Simulation summary

Compound  Space group  Functional  Result
monoclinic TlFe2Br6  C2, No. 5  r2SCAN+U+rVV10  Tl 6s PDOS per atom integrated over occupied states 2.0; occupied Tl 6s band centre relative to the VBM -3.50 eV; Tl 6p PDOS per atom integrated over occupied states 0.8; Fe 3d PDOS per atom integrated over occupied states 6.1; occupied Fe 3d band centre relative to the VBM -4.74 eV; Br 4p PDOS per atom integrated over occupied states 5.5
La3Ni7Zn2  R-3m  r²SCAN  Zn 3d PDOS per atom integrated over occupied states 9.9; EF-referenced center of mass of the occupied Zn 3d partial DOS -7.51 eV
orthorhombic Ti4Sn2N  Pbam, No. 55  r²SCAN  Ti 3d PDOS per atom integrated over occupied states 2.9; EF-referenced center of mass of the occupied Ti 3d partial DOS -1.78 eV; Sn 5s PDOS per atom integrated over occupied states 1.4; EF-referenced center of mass of the occupied Sn 5s partial DOS -8.02 eV; Sn 5p PDOS per atom integrated over occupied states 3.0; EF-referenced center of mass of the occupied Sn 5p partial DOS -3.11 eV
monoclinic H2BOF3·H2O  P21/c, No. 14  r2SCAN+rVV10  H 1s PDOS per atom integrated over occupied states 0.4; occupied H 1s band centre relative to the VBM -6.00 eV; B 2p PDOS per atom integrated over occupied states 0.8; occupied B 2p band centre relative to the VBM -4.64 eV; O 2p PDOS per atom integrated over occupied states 4.9; occupied O 2p band centre relative to the VBM -3.19 eV
monoclinic ThTe2At2  C2/m, No. 12  r2SCAN+rVV10  Th 6d PDOS per atom integrated over occupied states 2.5; Th 5f PDOS per atom integrated over occupied states 0.6; occupied Th 5f band centre relative to the VBM -1.19 eV; Te 5s PDOS per atom integrated over occupied states 1.8; occupied Te 5s band centre relative to the VBM -10.38 eV; Te 5p PDOS per atom integrated over occupied states 4.1
monoclinic NaThO(AsO4)  C2/c, No. 15  r²SCAN  As 4p PDOS per atom integrated over occupied states 1.2; occupied As 4p band centre relative to the VBM -5.17 eV; O 2p PDOS per atom integrated over occupied states 4.9; occupied O 2p band centre relative to the VBM -2.58 eV
monoclinic La3Al4Sn2  C2/m, No. 12  r²SCAN  Sn 5s PDOS per atom integrated over occupied states 1.2; EF-referenced center of mass of the occupied Sn 5s partial DOS -8.16 eV; Sn 5p PDOS per atom integrated over occupied states 2.8; EF-referenced center of mass of the occupied Sn 5p partial DOS -2.72 eV
monoclinic Y3Ru2Ga4  C2/m, No. 12  r²SCAN  Y 4d PDOS per atom integrated over occupied states 1.9; EF-referenced center of mass of the occupied Y 4d partial DOS -2.19 eV; Ru 4d PDOS per atom integrated over occupied states 7.5; EF-referenced center of mass of the occupied Ru 4d partial DOS -2.00 eV; Ga 4s PDOS per atom integrated over occupied states 1.1; EF-referenced center of mass of the occupied Ga 4s partial DOS -6.62 eV
tetragonal CaNi4GeP2  P4/mmm, No. 123  r²SCAN  Ni 3d PDOS per atom integrated over occupied states 8.9; EF-referenced center of mass of the occupied Ni 3d partial DOS -2.26 eV; Ge 4s PDOS per atom integrated over occupied states 1.5; EF-referenced center of mass of the occupied Ge 4s partial DOS -9.82 eV; Ge 4p PDOS per atom integrated over occupied states 3.2; EF-referenced center of mass of the occupied Ge 4p partial DOS -4.23 eV
orthorhombic H5BNCl  Cmc21, No. 36  r2SCAN+rVV10  N 2p PDOS per atom integrated over occupied states 4.2; occupied N 2p band centre relative to the VBM -6.66 eV; H 1s PDOS per atom integrated over occupied states 0.7; occupied H 1s band centre relative to the VBM -4.42 eV; B 2p PDOS per atom integrated over occupied states 2.1; occupied B 2p band centre relative to the VBM -2.54 eV
Mn2Se3  C2/m  r²SCAN  Mn 3d PDOS per atom integrated over occupied states 5.3; EF-referenced center of mass of the occupied Mn 3d partial DOS -3.69 eV; Se 4p PDOS per atom integrated over occupied states 4.7; EF-referenced center of mass of the occupied Se 4p partial DOS -3.24 eV
hexagonal SrLaPt2P2  P63/mmc, No. 194  r²SCAN  La 5d PDOS per atom integrated over occupied states 2.0; EF-referenced center of mass of the occupied La 5d partial DOS -3.22 eV; La 4f PDOS per atom integrated over occupied states 0.2; EF-referenced center of mass of the occupied La 4f partial DOS -2.09 eV; Pt 5d PDOS per atom integrated over occupied states 9.1; EF-referenced center of mass of the occupied Pt 5d partial DOS -3.53 eV
rhombohedral TiTe2  R-3m, No. 166  r2SCAN+rVV10  Ti 3d PDOS per atom integrated over occupied states 2.8; EF-referenced center of mass of the occupied Ti 3d partial DOS -2.36 eV; Te 5s PDOS per atom integrated over occupied states 1.8; EF-referenced center of mass of the occupied Te 5s partial DOS -11.16 eV; Te 5p PDOS per atom integrated over occupied states 4.4; EF-referenced center of mass of the occupied Te 5p partial DOS -2.76 eV
RhPtZn4Si2  P-6m2  r²SCAN  Rh 4d PDOS per atom integrated over occupied states 8.6; EF-referenced center of mass of the occupied Rh 4d partial DOS -3.73 eV; Pt 5d PDOS per atom integrated over occupied states 9.1; EF-referenced center of mass of the occupied Pt 5d partial DOS -5.22 eV; Zn 3d PDOS per atom integrated over occupied states 10; EF-referenced center of mass of the occupied Zn 3d partial DOS -8.06 eV
VCr5Ge2  P-4m2  r²SCAN  V 3d PDOS per atom integrated over occupied states 4.0; EF-referenced center of mass of the occupied V 3d partial DOS -2.25 eV; Cr 3d PDOS per atom integrated over occupied states 5.3; EF-referenced center of mass of the occupied Cr 3d partial DOS -2.25 eV; Ge 4s PDOS per atom integrated over occupied states 1.2; EF-referenced center of mass of the occupied Ge 4s partial DOS -10.36 eV
MgFeV(P2O7)2  P1  r2SCAN+U  Fe 3d PDOS per atom integrated over occupied states 5.6; occupied Fe 3d band centre relative to the VBM -7.00 eV; V 3d PDOS per atom integrated over occupied states 3.0; occupied V 3d band centre relative to the VBM -2.15 eV; P 3p PDOS per atom integrated over occupied states 1.1; occupied P 3p band centre relative to the VBM -6.81 eV